With DFT-PBEsol, we obtain for La3RhAl3Sn2 (P-62m) a computed bandgap energy of 0.00 eV.
Calculations on Ge4Te3Se (R3m) with DFT (LDA) yield a computed bandgap energy of 0.00 eV.